LaYAuZn (space group F-43m) by AM05 → lowest optical phonon at the zone centre (negative if imaginary) 57.55 cm⁻¹
TiCo2Ga (space group I4/mmm) by r²SCAN → lattice constant a 4.098 Å, lattice constant c 5.784 Å, density 8.050 g/cm³, mean distance to the nearest neighbour 2.508 Å, mean distance from Ti to its 8 nearest neighbours 2.508 Å